[B3LYP-D4/C-PCM] Si-N bond scission by aqueous H2SO4 in Si(NH2)3-N(SiH3)2 (a model cluster for Si3N4), 3 more waters included explicitly, 1 mol dm⁻³ etchant with its components already associated, proceeds associatively (remark: this method missed its lab check; probably overstates the barrier, as another protonated group would leave first; ωB97M-V's Si-N barriers are far below those from measured etch rates): free energy difference at 25 °C between the two points that fix the ωB97M-V barrier (upper minus lower) = 75.8 kJ mol⁻¹
[ωB97M(2)//PBE0-D3(BJ)] gas-phase reaction Pt(MeCp)(CH3)3 → Pt(MeCp)(CH2)(CH3) + CH4 (remark: not checked against measurements): heat of reaction, ΔH, at 298 K = 82.6 kJ mol⁻¹
[harmonic transition-state theory on r2SCAN+rVV10//rev-vdW-DF2] cyclo[C(CH2CH3)CH2CH2CH2CH2]_ads → cyclo[C(CH2CH3)CH2CH2CH2CH]_ads + H_ads at the nickel (111) surface (remark: the same calculation in rev-vdW-DF2 missed its lab check on barriers): log10 of the forward rate coefficient in s⁻¹ at 200 °C = 10.6, log10 of the forward rate coefficient in s⁻¹ at 300 °C = 11.0, log10 of the forward rate coefficient in s⁻¹ at 400 °C = 11.3, log10 of the reverse rate constant in s⁻¹ at 300 °C, per site at unit coverages = 3.6
[PBEsol ΔSCF on r2SCAN+rVV10 geometries] Si(100)-(2×1), with one OH and one H on each dimer, and every OH on the same side of the row, C atom (in a molecule with no bond to the surface; bonded to 3 H and C; one of 2 alike) of intact adsorbed iPrOH, coverage 0.85 per nm²: C 1s XPS binding energy referred to the vacuum level of the surface before adsorption and calibrated to a single measured peak = 289.36 eV
[a collision-limit estimate on ωB97M-V//PBE0-D3(BJ) with Lindemann falloff] gas-phase reaction CH3N(CH3)CH2CH2NCH2 → CH3N(CH3)CH2CH2 + CH2N (remark: not checked against measurements): upper bound on the rate constant as log10(k/s⁻¹), 300 °C, 100 Pa N2 = -7.6
[DFT (r2SCAN)] wurtzite AlN with Mg on 16.7% of the cation sites and Zr on 16.7% of the cation sites, (0001) film at -3% biaxial strain, one quasi-random Al32Mg8Zr8N48 cell (remark: the same calculation in r2SCAN+rVV10 missed its lab check): electromechanical coupling coefficient k_t² = 6.7 %
[r2SCAN ΔSCF on r2SCAN+rVV10 geometries] bare (010) surface of NiSi (space group Pnma, b < a and b < c), surface Si atom (bonded to 4 Ni and Si, and to O of the adsorbate; level with the adsorbate-free surface's top heavy atom) beside intact adsorbed EtOH, adsorbed at an areal density of 0.89/nm² (remark: its lab check passed, but had no case like this; the thin slab distorts; the surface is metastable, as it has a lower form): Si 2p3/2 XPS peak position on a Fermi-referenced binding-energy scale calibrated with one measured line = 100.03 eV, XPS chemical shift of Si 2p3/2 from the substrate component = 0.46 eV, initial-state term of ΔEB(Si 2p3/2) relative to the substrate line = 0.35 eV, final-state contribution to the Si 2p3/2 core-level shift relative to the substrate peak = 0.11 eV
[r2SCAN+rVV10] NH3 on a-SiO2 with 2.1 OSiMe3 and 2.1 OH per nm², associative (non-dissociative) adsorption at 0.69 nm⁻² (remark: not checked against measurements; distant slab atoms move, so it may depend on the cell's size; one small patch, and a learned potential made the glass; the surface is metastable, as it has a lower form): adsorption energy, defined as E(adsorbate/surface) − E(surface) − E(free adsorbate) = -0.69 eV
[harmonic transition-state theory on r2SCAN+rVV10//rev-vdW-DF2] loss of one H atom from adsorbed CH3CH2CH2CH2 to the Ir(111) surface, leaving CH3CH2CH2CH* and H* (remark: the same calculation in rev-vdW-DF2 missed its lab check on barriers): log10 of the forward rate coefficient in s⁻¹ at 200 °C = 10.9, log10 of the forward rate coefficient in s⁻¹ at 300 °C = 11.3, log10 of the forward rate coefficient in s⁻¹ at 400 °C = 11.6, log10 of the reverse rate constant in s⁻¹ at 300 °C, per site at unit coverages = 8.2
[HSE06+D3(BJ)//r2SCAN+rVV10] Ru4 cluster on freestanding monolayer MoS2 with one in 16 top S atoms missing, not reacted with the substrate (remark: the same calculation in r2SCAN+rVV10 missed its lab check; rests on an intact structure that is metastable against reacting with the surface): energy of the heaped or upright form less the flat-lying form = 0.06 eV
[ωB97M-V//ωB97X-D3(BJ)] gas-phase electron–MoCl5(OH) collision process yielding the MoCl4(OH)⁺ fragment ion, a neutral Cl atom and 2 free electrons (remark: not checked against measurements): 0 K thermochemical limit for the reaction = 10.21 eV
[rev-vdW-DF2] C2H6 adsorbate on a clean TiN(100) substrate, associative (non-dissociative) adsorption at 0.86 nm⁻² (remark: the same calculation in r2SCAN+rVV10 missed its lab check): adsorption energy, defined as E(adsorbate/surface) − E(surface) − E(free adsorbate) = -0.26 eV
[PBE0-D3(BJ)] gas-phase reaction BFCl2 → BFCl + Cl (remark: not checked against measurements): bond dissociation enthalpy, ΔH_298 = 497.1 kJ mol⁻¹, reaction entropy at 298 K and 1 bar = 142 J/(mol K)
[transition-state theory on optB88-vdW//r2SCAN+rVV10] Mo(110) (clean surface), reaction Hhfac → hfac* + H* (by O-H scission; Hhfac = hexafluoroacetylacetone (enol)), 1.12 nm² surface unit cell, gas-phase pressure of 10 Pa (remark: r2SCAN+rVV10 missed its lab check on sticking probabilities; a lower path may exist; with estimated vibrations): lg(k/s⁻¹) for the reaction starting from the adsorbed state, 250 °C = 6.3
[optB86b-vdW on r2SCAN geometries] CuAl2 [I4/mcm], Ta migration by the vacancy mechanism, on Al's site, paired with a vacancy of Al, rich limits set by the pure elements or spontaneous vacancies, ignoring other compounds (remark: the same calculation in r2SCAN missed its lab check; diffusion in real samples may be far faster): activation energy for diffusion including vacancy formation in the copper-rich limit = 1.88 eV, activation energy for diffusion including vacancy formation in the aluminum-rich limit = 2.12 eV
[CCSD(T)//ωB97X-D3(BJ)] gas-phase electron–RuOBr3 collision process yielding the RuOBr2⁺ fragment ion, a neutral Br atom and 2 free electrons (remark: not checked against measurements; some of this molecule's thresholds have a large triples correction): 0 K thermochemical limit for the reaction = 11.20 eV
[ωB97X-D3(BJ)] gaseous PHBr⁺, singlet, cation of: bromohydridophosphorus: harmonic vibrational frequency of mode 1 of 3 (ascending order) = 548 cm^-1, harmonic vibrational frequency of mode 2 of 3 (ascending order) = 916 cm^-1, harmonic vibrational frequency of mode 3 of 3 (ascending order) = 2426 cm^-1
[r2SCAN+rVV10] anatase-phase TiO2 in which 1 Sc and 1 P replace Ti atoms in a cell of 8 formula units, lowest-energy configuration found, zero stress, space group Cm, ideal anatase axes with a ≤ b (remark: this method missed its lab check): ω_soft (E ∥ a) = 254 cm^-1, wavenumber of the soft transverse optical phonon polarised along b = 295 cm^-1, soft-mode frequency along the c axis = 231 cm^-1, soft-mode share of the a-axis lattice permittivity = 0.25, Δε_soft/ε_ion along b = 0.35, soft-mode fraction of the ionic dielectric constant along c = 0.18
[HISS] a-InGaZnO4:H_i, EF = E_CBM, μ = ½E(H2) (remark: a learned potential made the glass; not checked against measurements): root-mean-square deviation of the formation energy from its site average, charge +1 = 0.28 eV, standard deviation of the formation energy over sites in charge state -1 (only hydride configurations counted for charge -1) = 0.37 eV
[DFT (r2SCAN)] a-InZnO_x (In:Zn = 5:1) (remark: a learned potential made the glass): O coordination number distribution, CN = 3 = 27 %, O coordination number distribution, CN = 4 = 71 %, O coordination number distribution, CN = 5 = 2 %
[HSE06 on r2SCAN geometries] amorphous In-Ga-Zn-O (In:Ga:Zn = 1:2:1), O atom (neighbours Ga at 1.92 Å (which has 4 O), In at 2.14 Å (4 O), In at 2.17 Å (6 O); 1.97 Å from the defect) at an O vacancy holding one H (charge 0; as H on metal; the missing O was bonded to 1 In and 2 Ga; nearest metals In at 1.7 Å, Ga at 1.8 Å, In at 2.7 Å, Ga at 2.8 Å and Ga at 3.3 Å) (remark: a learned potential made the glass; it may ionize in a larger cell; this form is never the stable one in HSE06): Ns↑ − Ns↓ in the atom's PAW sphere = 0.009 electrons, on-site p spin magnetisation within the PAW radius = 0.081 electrons
[DFT (r2SCAN)] amorphous In-Ga-Zn oxide (In:Ga:Zn = 3:1:1), O atom (bonded to 3 In at 2.09 to 2.15 Å), defect-free, quenched sample 3 (remark: such values missed their lab check; a learned potential made the glass): NQCC C_Q for ¹⁷O = 3.96 MHz, EFG tensor asymmetry = 0.21
[rev-vdW-DF2] cyclo[CCHCHCHCH] adsorbed on Si-terminated CoSi2(111) precovered with 16.1 Si per nm², surface cell area 1.12 nm²: shortest C–Si bond length between adsorbate and surface = 1.89 Å, d_max(C-C) within the adsorbate = 1.52 Å, maximum C–H bond distance in the adsorbate = 1.11 Å
[r2SCAN+rVV10] boron-doped wurtzite GaN (8.33% of cation sites), relaxed lattice parameters and positions (zero stress), one Ga44B4N48 SQS, no configurational averaging (remark: this method missed its lab check): high-frequency dielectric constant perpendicular to the c axis = 5.37, high-frequency dielectric constant parallel to the c axis = 5.55